DFT results

Within scalar-relativistic r²SCAN, an isolated C⁰–Sr⁰ atom pair (Φ = V/VC, with VC the bare-nucleus Coulomb repulsion, lowest electronic state found) (remark: not checked against measurements) is found to have a screening function at r = 1.5 Å of 0.00123, a screening function at r = 1.6 Å of 0.000585, a screening function at r = 1.8 Å of -0.000331 and a screening function at r = 2 Å of -0.00107.
Within scalar-relativistic r²SCAN, an isolated Mg⁰–Lu⁰ atom pair (Φ = V/VC, with VC the bare-nucleus Coulomb repulsion, lowest electronic state found) (remark: not checked against measurements) is found to have a screening function at r = 0.25 Å of 0.166, a screening function at r = 0.3 Å of 0.127, a screening function at r = 0.35 Å of 0.0979, a screening function at r = 0.4 Å of 0.0773, a screening function at r = 0.45 Å of 0.0620 and a screening function at r = 0.5 Å of 0.0501.
an isolated pair of neutral Xe and La atoms (lowest electronic state found, the interaction energy over the bare nuclei's repulsion) was studied in scalar-relativistic r²SCAN (remark: not checked against measurements; r2SCAN's free La atom has a configuration that isn't the lowest in CCSD(T)), where its screening function at r = 2 Å equals 0.000574, its screening function at r = 2.2 Å equals 0.000329, its screening function at r = 2.4 Å equals 0.000181, its screening function at r = 2.6 Å equals 9.47e-05, its screening function at r = 2.8 Å equals 4.7e-05 and its screening function at r = 3 Å equals 2.17e-05.
an isolated pair of neutral Cr and Ir atoms (lowest electronic state found, the interaction energy over the bare nuclei's repulsion) was studied in scalar-relativistic r²SCAN (remark: not checked against measurements; lacks spin-orbit coupling, which matters here), where its screening function at r = 1.6 Å equals 0.000123, its screening function at r = 1.8 Å equals -0.000102 and its screening function at r = 2 Å equals -0.000170.
an isolated B⁰–Ag⁰ atom pair (Φ = V/VC, with VC the bare-nucleus Coulomb repulsion, lowest electronic state found) was studied in scalar-relativistic r²SCAN (remark: not checked against measurements), where its screening function at r = 0.125 Å equals 0.396, its screening function at r = 0.15 Å equals 0.345, its screening function at r = 0.2 Å equals 0.272, its screening function at r = 0.25 Å equals 0.216, its screening function at r = 0.3 Å equals 0.170 and its screening function at r = 0.35 Å equals 0.135.
an isolated Kr⁰–Zr⁰ atom pair (Φ = V/VC, with VC the bare-nucleus Coulomb repulsion, lowest electronic state found) was studied in scalar-relativistic r²SCAN (remark: not checked against measurements), where its screening function at r = 0.3 Å equals 0.131, its screening function at r = 0.35 Å equals 0.102, its screening function at r = 0.4 Å equals 0.0816, its screening function at r = 0.45 Å equals 0.0669, its screening function at r = 0.5 Å equals 0.0542 and its screening function at r = 0.6 Å equals 0.0349.
an isolated F⁰–As⁰ atom pair (Φ = V/VC, with VC the bare-nucleus Coulomb repulsion, lowest electronic state found) was studied in scalar-relativistic r²SCAN (remark: not checked against measurements), where its screening function at r = 1 Å equals 0.00877, its screening function at r = 1.1 Å equals 0.00489, its screening function at r = 1.2 Å equals 0.00233, its screening function at r = 1.3 Å equals 0.000657, its screening function at r = 1.4 Å equals -0.000414 and its screening function at r = 1.5 Å equals -0.00109.
Within scalar-relativistic r²SCAN, an isolated pair of neutral Se and Ru atoms (lowest electronic state found, the interaction energy over the bare nuclei's repulsion) (remark: not checked against measurements) is found to have a screening function at r = 0.3 Å of 0.130, a screening function at r = 0.35 Å of 0.101, a screening function at r = 0.4 Å of 0.0806, a screening function at r = 0.45 Å of 0.0657, a screening function at r = 0.5 Å of 0.0521 and a screening function at r = 0.6 Å of 0.0334.
an isolated Li⁰–I⁰ atom pair (Φ = V/VC, with VC the bare-nucleus Coulomb repulsion, lowest electronic state found) was studied in scalar-relativistic r²SCAN (remark: not checked against measurements), where its screening function at r = 0.8 Å equals 0.0309, its screening function at r = 0.9 Å equals 0.0226, its screening function at r = 1 Å equals 0.0170, its screening function at r = 1.1 Å equals 0.0128, its screening function at r = 1.2 Å equals 0.00963 and its screening function at r = 1.3 Å equals 0.00695.
Within scalar-relativistic r²SCAN, an isolated Ar⁰–Cu⁰ atom pair (Φ = V/VC, with VC the bare-nucleus Coulomb repulsion, lowest electronic state found) (remark: not checked against measurements) is found to have a screening function at r = 1.1 Å of 0.00656, a screening function at r = 1.2 Å of 0.00460, a screening function at r = 1.3 Å of 0.00317, a screening function at r = 1.4 Å of 0.00215, a screening function at r = 1.5 Å of 0.00143 and a screening function at r = 1.6 Å of 0.000942.
Within scalar-relativistic r²SCAN, an isolated Mg⁰–Sn⁰ atom pair (Φ = V/VC, with VC the bare-nucleus Coulomb repulsion, lowest electronic state found) (remark: not checked against measurements) is found to have a screening function at r = 1.1 Å of 0.00860, a screening function at r = 1.2 Å of 0.00624, a screening function at r = 1.3 Å of 0.00462, a screening function at r = 1.4 Å of 0.00347, a screening function at r = 1.5 Å of 0.00261 and a screening function at r = 1.6 Å of 0.00195.
Within scalar-relativistic r²SCAN, an isolated O⁰–Nb⁰ atom pair (Φ = V/VC, with VC the bare-nucleus Coulomb repulsion, lowest electronic state found) (remark: not checked against measurements) is found to have a screening function at r = 0.45 Å of 0.0867, a screening function at r = 0.5 Å of 0.0717, a screening function at r = 0.6 Å of 0.0489, a screening function at r = 0.7 Å of 0.0320, a screening function at r = 0.8 Å of 0.0202 and a screening function at r = 0.9 Å of 0.0124.
Within scalar-relativistic r²SCAN, an isolated V⁰–Hf⁰ atom pair (Φ = V/VC, with VC the bare-nucleus Coulomb repulsion, lowest electronic state found) (remark: not checked against measurements; r2SCAN's free V atom has a configuration that isn't the lowest in CCSD(T); lacks spin-orbit coupling, which matters here) is found to have a screening function at r = 1 Å of 0.00515, a screening function at r = 1.1 Å of 0.00342, a screening function at r = 1.2 Å of 0.00223, a screening function at r = 1.3 Å of 0.00140, a screening function at r = 1.4 Å of 0.000839 and a screening function at r = 1.5 Å of 0.000458.
Within scalar-relativistic r²SCAN, an isolated Rb⁰–Zr⁰ atom pair (Φ = V/VC, with VC the bare-nucleus Coulomb repulsion, lowest electronic state found) (remark: not checked against measurements) is found to have a screening function at r = 0.3 Å of 0.131, a screening function at r = 0.35 Å of 0.102, a screening function at r = 0.4 Å of 0.0814, a screening function at r = 0.45 Å of 0.0670, a screening function at r = 0.5 Å of 0.0536 and a screening function at r = 0.6 Å of 0.0348.
an isolated pair of neutral Se atoms (lowest electronic state found, the interaction energy over the bare nuclei's repulsion) was studied in scalar-relativistic r²SCAN (remark: not checked against measurements), where its screening function at r = 0.25 Å equals 0.175, its screening function at r = 0.3 Å equals 0.136, its screening function at r = 0.35 Å equals 0.106, its screening function at r = 0.4 Å equals 0.0845, its screening function at r = 0.45 Å equals 0.0678 and its screening function at r = 0.5 Å equals 0.0550.
Within scalar-relativistic r²SCAN, an isolated pair of neutral Li and Si atoms (lowest electronic state found, the interaction energy over the bare nuclei's repulsion) (remark: not checked against measurements) is found to have a screening function at r = 0.05 Å of 0.719, a screening function at r = 0.07 Å of 0.645, a screening function at r = 0.1 Å of 0.552, a screening function at r = 0.125 Å of 0.486, a screening function at r = 0.15 Å of 0.431 and a screening function at r = 0.2 Å of 0.346.